Computed values

We ran HISS+SOC on the (110) face of cubic Fr₂ScAgCl₆ (francium scandium silver chloride) (Fm3̄m) (film 11.0 angstroms in thickness) and found that its conduction band minimum below the vacuum level is 2.93 eV.